First-principles data

Formula	Space group	Theory	Transverse sound velocity v_t of the polycrystalline aggregate [km s⁻¹]	Debye temperature from elastic wave velocities [K]
SrScCuSSe2	Cmcm	DFT-PBEsol	2.760	331.4